Simulation summary

amorphous In-Ga oxide (In:Ga = 1:5), In atom (bonded to 4 O and 1 H; to 4 O without the defect; 1.92 Å from the defect) at an O vacancy with one H 2.8 Å away (charge -1; as H on metal; the missing O was bonded to 3 Ga; the metals nearest to the vacant site are Ga at 1.5 Å, Ga at 1.7 Å, Ga at 2.2 Å, Ga at 3.2 Å and Ga at 3.3 Å) | LAK on r²SCAN geometries (remark: such values missed their lab check, which had only other elements; a learned potential made the glass; metals trap two of the electrons, and in HSE06 such forms are almost never as stable as charge +1) | quadrupole coupling constant C_Q of ¹¹⁵In 257 MHz
a-InGaO (In:Ga = 1:1), In atom (bonded to 6 O; 3.03 Å from the defect) at an O vacancy holding two H (charge +2; as one H on metal and a hydroxyl; the missing O was bonded to 2 In and 1 Ga; nearest metals Ga at 1.8 Å, In at 2.3 Å, In at 2.9 Å, In at 3.7 Å and Ga at 3.7 Å) | LAK on r²SCAN geometries (remark: such values missed their lab check, which had only other elements; a learned potential made the glass) | quadrupole coupling constant C_Q of ¹¹⁵In 163 MHz
amorphous InGaZnO4 quenched at 270 K/ps, In atom (bonded to 6 O; 3.64 Å from the defect) at an O vacancy with one H 4.0 Å away (charge +1; as H on metal; the missing O was bonded to 1 In and 2 Zn; the metals nearest to the vacant site are Zn at 1.8 Å, In at 2.2 Å, Zn at 2.3 Å, In at 2.8 Å and Ga at 3.1 Å) | HSE06 on r²SCAN geometries (remark: such values missed their lab check, which had only other elements; a learned potential made the glass; includes a lasting rearrangement of the glass; the sign means little, as η is near 1) | quadrupole coupling constant C_Q of ¹¹⁵In -182 MHz
amorphous In-Zn oxide (In:Zn = 1:3), In atom (bonded to 5 O; to 6 O without the defect; 2.50 Å from the defect) at an O vacancy (charge +2; the missing O was bonded to 1 In and 3 Zn; nearest metals Zn at 2.1 Å, Zn at 2.1 Å, In at 2.5 Å, Zn at 2.8 Å and In at 3.3 Å) | LAK on r²SCAN geometries (remark: such values missed their lab check, which had only other elements; a learned potential made the glass; the sign means little, as η is near 1) | quadrupole coupling constant C_Q of ¹¹⁵In -256 MHz
amorphous In-Ga-Zn oxide (In:Ga:Zn = 3:1:2), In atom (bonded to 6 O; 3.75 Å from the defect) at an O vacancy holding two H (charge 0; as two H on metals; the missing O was bonded to 2 In, 1 Ga and 1 Zn; nearest metals In at 2.0 Å, In at 2.2 Å, Ga at 2.3 Å, Zn at 2.8 Å and Ga at 3.3 Å) | r2SCAN (remark: such values missed their lab check, which had only other elements; a learned potential made the glass; includes a lasting rearrangement of the glass) | quadrupole coupling constant C_Q of ¹¹⁵In 355 MHz | η (EFG) 0.56
a-In2O3, In atom (bonded to 5 O and 1 H; to 5 O without the defect; 2.02 Å from the defect) at interstitial H (charge -1; as H on metal; nearest metals In at 1.8 Å, In at 2.0 Å, In at 2.9 Å, In at 3.1 Å and In at 3.1 Å) | HSE06 on r²SCAN geometries (remark: such values missed their lab check, which had only other elements; a learned potential made the glass; usually not the lowest form at this charge; includes a lasting rearrangement of the glass) | quadrupole coupling constant C_Q of ¹¹⁵In 233 MHz
amorphous In-Zn oxide (In:Zn = 2:1), In atom (bonded to 4 O; 3.47 Å from the defect) at interstitial H (charge -1; as H on metal; nearest metals In at 1.8 Å, In at 1.8 Å, In at 3.2 Å, In at 3.5 Å and In at 3.6 Å) | HSE06 on r²SCAN geometries (remark: such values missed their lab check, which had only other elements; a learned potential made the glass; usually not the lowest form at this charge; includes a lasting rearrangement of the glass) | quadrupole coupling constant C_Q of ¹¹⁵In 251 MHz
amorphous In-Ga oxide (In:Ga = 2:1), In atom (bonded to 5 O; to 6 O without the defect; 2.58 Å from the defect) at an O vacancy holding one H (charge -1; as H on metal; the missing O was bonded to 4 In; nearest metals In at 2.0 Å, In at 2.2 Å, In at 2.4 Å, In at 2.6 Å and Ga at 3.4 Å) | r2SCAN (remark: such values missed their lab check, which had only other elements; a learned potential made the glass; it may ionize in a larger cell; metals trap two of the electrons, and in HSE06 such forms are almost never as stable as charge +1; includes a lasting rearrangement of the glass) | quadrupole coupling constant C_Q of ¹¹⁵In 335 MHz | η (EFG) 0.50
a-InGaZnO (In:Ga:Zn = 5:1:6), In atom (with a share of the trapped electrons; neighbours O at 2.14, 2.19, 2.23 and 2.35 Å; nearest metal Zn at 2.53 Å; 2.51 Å from the defect) at interstitial H (charge -1; as a hydroxyl; nearest metals Zn at 2.3 Å, Zn at 2.4 Å, Zn at 2.5 Å, In at 2.5 Å and Zn at 2.8 Å) | r2SCAN (remark: such values missed their lab check, which had only other elements; a learned potential made the glass; it may ionize in a larger cell; metals trap two of the electrons, and in HSE06 such forms are almost never as stable as charge +1) | quadrupole coupling constant C_Q of ¹¹⁵In -370 MHz | η (EFG) 0.72
a-InGaZnO (In:Ga:Zn = 5:1:3), In atom (bonded to 5 O at 2.08 to 2.21 Å), quenched sample no. 6, free of defects | HSE06 on r²SCAN geometries (remark: such values missed their lab check, which had only other elements; a learned potential made the glass) | quadrupole coupling constant C_Q of ¹¹⁵In 305 MHz
a-InGaZnO (In:Ga:Zn = 1:2:1), In atom (bonded to 6 O; to 5 O without the defect; 3.86 Å from the defect) at an O vacancy holding one H (charge +1; as H on metal; the missing O was bonded to 1 In and 2 Zn; nearest metals Zn at 1.9 Å, In at 1.9 Å, Zn at 1.9 Å, Ga at 3.5 Å and Ga at 3.7 Å) | r2SCAN (remark: such values missed their lab check, which had only other elements; a learned potential made the glass; includes a lasting rearrangement of the glass) | quadrupole coupling constant C_Q of ¹¹⁵In 188 MHz | η (EFG) 0.34
amorphous In-Ga-Zn oxide (In:Ga:Zn = 3:2:1), In atom (bonded to 6 O; 2.50 Å from the defect) at interstitial H (charge +1; as a hydroxyl; nearest metals In at 2.5 Å, In at 2.5 Å, In at 2.6 Å, In at 3.1 Å and Ga at 3.3 Å) | HSE06 on r²SCAN geometries (remark: such values missed their lab check, which had only other elements; a learned potential made the glass) | quadrupole coupling constant C_Q of ¹¹⁵In 288 MHz
a-InZnO (In:Zn = 5:1), In atom (bonded to 5 O; 3.68 Å from the defect) at interstitial H (charge +1; as a hydroxyl; nearest metals Zn at 2.4 Å, In at 2.6 Å, In at 2.7 Å, In at 2.8 Å and Zn at 2.8 Å) | HSE06 on r²SCAN geometries (remark: such values missed their lab check, which had only other elements; a learned potential made the glass) | quadrupole coupling constant C_Q of ¹¹⁵In 223 MHz
a-InGaZnO (In:Ga:Zn = 3:1:1), In atom (with a share of the trapped electrons; neighbours O at 2.05, 2.14, 2.26 and 2.26 Å; nearest metal In at 3.01 Å; 1.89 Å from the defect) at an O vacancy (charge 0; the missing O was bonded to 3 In; nearest metals In at 1.7 Å, In at 1.9 Å, In at 2.0 Å, In at 3.6 Å and Zn at 3.7 Å) | HSE06 on r²SCAN geometries (remark: such values missed their lab check, which had only other elements; a learned potential made the glass) | quadrupole coupling constant C_Q of ¹¹⁵In -181 MHz | η (EFG) 0.32
a-InGaZnO (In:Ga:Zn = 2:1:2), In atom (bonded to 6 O at 2.08 to 2.43 Å), quenched sample no. 7, free of defects | HSE06 on r²SCAN geometries (remark: such values missed their lab check, which had only other elements; a learned potential made the glass) | quadrupole coupling constant C_Q of ¹¹⁵In -239 MHz
amorphous In-Ga-Zn oxide (In:Ga:Zn = 4:1:1), In atom (bonded to 6 O; to 5 O without the defect; 3.00 Å from the defect) at an O vacancy (charge +2; the missing O was bonded to 3 In; nearest metals In at 2.3 Å, In at 2.5 Å, In at 2.8 Å, In at 3.0 Å and In at 3.1 Å) | r2SCAN (remark: such values missed their lab check, which had only other elements; a learned potential made the glass) | quadrupole coupling constant C_Q of ¹¹⁵In 304 MHz | η (EFG) 0.38
a-InZnO (In:Zn = 1:1), In atom (with a share of the trapped electrons; neighbours O at 2.11, 2.22, 2.27 and 2.34 Å; nearest metal Zn at 2.57 Å; 1.97 Å from the defect) at an O vacancy with one H 2.0 Å away (charge -1; as H on metal; the missing O was bonded to 3 In and 1 Zn; the metals nearest to the vacant site are Zn at 1.5 Å, In at 2.0 Å, In at 2.3 Å, In at 2.8 Å and In at 3.0 Å) | LAK on r²SCAN geometries (remark: such values missed their lab check, which had only other elements; a learned potential made the glass; it may ionize in a larger cell; metals trap two of the electrons, and in HSE06 such forms are almost never as stable as charge +1) | quadrupole coupling constant C_Q of ¹¹⁵In -416 MHz | η (EFG) 0.60
a-InZnO (In:Zn = 1:2), In atom (bonded to 6 O; 3.61 Å from the defect) at an O vacancy with two H 4.1 and 4.2 Å away (charge 0; as two H on metals; the missing O was bonded to 4 In; the metals nearest to the vacant site are In at 2.3 Å, In at 2.6 Å, In at 2.6 Å, In at 2.8 Å and Zn at 3.0 Å) | LAK on r²SCAN geometries (remark: such values missed their lab check, which had only other elements; a learned potential made the glass) | quadrupole coupling constant C_Q of ¹¹⁵In -222 MHz
a-InGaZnO (In:Ga:Zn = 2:1:3), In atom (bonded to 6 O; 2.81 Å from the defect) at interstitial H (charge +1; as a hydroxyl; nearest metals Zn at 2.6 Å, Ga at 2.8 Å, In at 2.8 Å, In at 2.8 Å and Ga at 2.9 Å) | LAK on r²SCAN geometries (remark: such values missed their lab check, which had only other elements; a learned potential made the glass; includes a lasting rearrangement of the glass) | quadrupole coupling constant C_Q of ¹¹⁵In 164 MHz
a-InZnO (In:Zn = 1:5), In atom (bonded to 5 O; 3.45 Å from the defect) at an O vacancy (charge +2; the missing O was bonded to 1 In and 3 Zn; nearest metals Zn at 2.2 Å, In at 2.3 Å, Zn at 2.3 Å, Zn at 2.5 Å and Zn at 3.3 Å) | r2SCAN (remark: such values missed their lab check, which had only other elements; a learned potential made the glass) | quadrupole coupling constant C_Q of ¹¹⁵In 184 MHz | η (EFG) 0.38
amorphous In-Ga-Zn oxide (In:Ga:Zn = 1:3:2), In atom (with a share of the trapped electrons; neighbours O at 2.13, 2.16, 2.20 and 2.43 Å; nearest metal Zn at 2.80 Å; 2.62 Å from the defect) at interstitial H (charge -1; as a hydroxyl; nearest metals Zn at 2.3 Å, Zn at 2.4 Å, Ga at 2.6 Å, In at 2.6 Å and In at 3.0 Å) | LAK on r²SCAN geometries (remark: such values missed their lab check, which had only other elements; a learned potential made the glass; metals trap two of the electrons, and in HSE06 such forms are almost never as stable as charge +1) | quadrupole coupling constant C_Q of ¹¹⁵In -205 MHz | η (EFG) 0.78
a-InGaZnO (In:Ga:Zn = 10:1:1), In atom (bonded to 5 O at 2.03 to 2.22 Å), quenched sample no. 6, free of defects | HSE06 on r²SCAN geometries (remark: such values missed their lab check, which had only other elements; a learned potential made the glass) | quadrupole coupling constant C_Q of ¹¹⁵In 207 MHz
a-InGaZnO (In:Ga:Zn = 2:3:1), In atom (bonded to 6 O; 2.76 Å from the defect) at interstitial H (charge +1; as a hydroxyl; nearest metals Ga at 2.5 Å, In at 2.6 Å, In at 2.8 Å, In at 2.8 Å and In at 3.1 Å) | LAK on r²SCAN geometries (remark: such values missed their lab check, which had only other elements; a learned potential made the glass) | quadrupole coupling constant C_Q of ¹¹⁵In 156 MHz
a-InGaO (In:Ga = 3:1), In atom (neighbours O at 2.08, 2.13, 2.14 and 2.16 Å; H at 1.85 Å; nearest metal In at 3.26 Å; 1.85 Å from the defect) at an O vacancy holding one H (charge +1; as H on metal; the missing O was bonded to 4 In; nearest metals In at 1.9 Å, In at 2.3 Å, In at 2.6 Å, In at 2.8 Å and In at 3.3 Å) | HSE06 on r²SCAN geometries (remark: such values missed their lab check, which had only other elements; a learned potential made the glass) | quadrupole coupling constant C_Q of ¹¹⁵In 214 MHz | η (EFG) 0.61